Simulation summary

r2SCAN+rVV10 gives Ag2AlBS4 (space group I-4, #82) a B0 of 86 GPa.
DFT (r2SCAN) predicts that Ba2Ni3N2 (space group Aea2, #41) has a B0 of 80 GPa.